With TASK, we obtain for C interstitial defect in the vicinity of the nitrided SiO2/4H-SiC{0001} polar-face interface (5.6 Å into the amorphous SiO2 from interface 2, the C face, (000-1), of 4H-SiC against nitrided SiO2, bonded to 2 O + 1 Si at charge +2, bonded to 1 O + 2 Si at charge -2) (remark: one site in one model; one charge is only metastable; includes a wider rearrangement of the stack; the same calculation in HSE06 missed its lab check) a transition level above valence band of 4H-SiC (+1/0) of -0.54 eV.